- monoclinic NaZrPO5 (space group C2/c): PBEsol heat of formation -2.77 eV/atom